## Ca-doped m-HfO₂ (P21/c), 3.12 cat% Ca, with 1.56% compensating O vacancies, epitaxially strained to the (111) plane of the polar phase at +2% biaxial strain, in its own lowest-energy orientation, single Hf₃₁CaO₆₃ SQS
r2SCAN+rVV10 results
ECN(Ca): 5.9
average bond length lav of Ca: 2.274 angstrom
ECN(Hf): 6.6
average bond length lav of Hf: 2.121 angstrom
ECN(O): 3.4
average bond length lav of O: 2.121 angstrom